Computed values

At the r²SCAN+rVV10 level, AuSiP in R3m shows a shear modulus of 43 GPa and a Young's modulus of 111 GPa. At the r²SCAN+U level, iron(III) selenate (Fe2(SeO4)3) in P2_1/c shows a bulk modulus of 52 GPa. According to DFT (r2SCAN), a (114)-oriented surface of Mn2Fe3Al3 in Immm has a work function of 4.54 eV. According to r²SCAN+rVV10, the (102) surface of Mg2SnGeP4 in I-4 has a surface energy of 0.95 J/m². At the DFT (r2SCAN) level, PtSnO4 in I4_1md shows a bulk modulus of 228 GPa. At the DFT (r2SCAN) level, the (211) surface of Hf2Ni in I4/mcm (no spin) shows a work function of 4.09 eV. According to DFT (r2SCAN), a (021)-oriented surface of VRh in Cmmm has a surface energy of 2.58 J/m². At the DD-r²SCANH with spin-orbit coupling level, Mg2Cd2TeSe3 in C2 shows an excess of the least direct gap over the band gap by DD-r2SCANH of 0.00 eV. According to an optimally tuned hybrid with spin-orbit coupling, Mg3TeSe2 in Cc has a calculated band gap of 4.10 eV. At the DFT (r2SCAN) level, SrVSe3 in P2_1 shows a volume of 25.1 Å³ per atom. At the DFT (r2SCAN) level, U2Ru3P in R-3m shows a volume of 16.3 Å³ per atom. Experiment gives SrAlSi (phase not stated) a band gap of 0 eV (a metal, no gap). At the DFT (PBEsol) level, SrAlSi in P-6m2 shows a calculated band gap of 0.00 eV. According to DFT (r2SCAN), Sr3Ac2Ge4 in P2_1/c has a density of 5.98 g/cm³, an energy above competing phases of -23 meV/atom and a cohesive energy of 3.90 eV/atom. When LiBO2 (P21/c) is measured, the formation enthalpy is -1032.2 kJ/mol, or -2.6745 eV/atom (298.15 K). At the DFT (r2SCAN) level, lithium metaborate (LiBO2) in I-42d shows a formation energy of -2.56 eV per atom. According to AMSET without the carriers' screening of phonons (r²SCAN's bands fitted to HSE06's, with spin-orbit coupling), Zn2TeS in Cm has a share of polar phonons in the pure crystal's scattering of holes at 600 K of 91 %, a ratio of the best axis's peak power factor with holes at 600 K by AMSET to the worst axis's at that doping of 55.2, a peak power factor with holes at 600 K by AMSET along the best axis of 31.7 μW/(cm K²), a conductivity with 10¹⁹ holes per cm³ at 600 K by AMSET of 27 S/cm and a mobility with 10¹⁹ holes per cm³ at 600 K by AMSET of 17 cm²/(V s). At the DFT (r2SCAN) level, GdMo2SiC in Cmcm shows a shear modulus of 73 GPa and a Young's modulus of 193 GPa. At the DFT (LDA) level, tantalum ditelluride (TaTe2) in P6_3/mmc shows a net magnetic moment of 0.00 μB per atom. At the DFT (r2SCAN) level, SrVS3 in Cmc2_1 shows a density of 3.36 g/cm³, an energy above competing phases of 75 meV/atom and a cohesive energy of 4.61 eV/atom. At the hybrid DFT (HSE06) level, pyrochlore lutetium stannate shows a formation energy of -2.61 eV per atom. At the Meep, on r²SCAN level, Fe5Ir3 in P4/mmm shows a contrast of the mask's dense lines of 93.6 % and a mask's difference in best focus between two pitches of 11.4 nm. According to DFT (r2SCAN), a (112)-oriented surface of HoTi2Ga4 in I4/mmm has a work function of 3.96 eV. At the G0W0@r²SCAN level, Mg5(PO4)3F in P6_3/m shows a calculated least direct gap by G0W0 with spin-orbit coupling of 9.15 eV and a calculated excess of the least direct gap over the band gap by G0W0 with spin-orbit coupling of 0.12 eV. According to DFT (r2SCAN), GdAgTe2 in P-42_1m has a free path beyond which half of the heat is carried at 300 K by the Boltzmann equation in r2SCAN of 24.6 nm and a share of the heat-carrying phonons' scattering that is by four-phonon collisions at 300 K by the Boltzmann equation in r2SCAN of 11.8 %. At the r²SCAN+rVV10 level, Dy2Se2S in Pnma shows a density of 7.38 g/cm³ and an energy above competing phases of 13 meV/atom.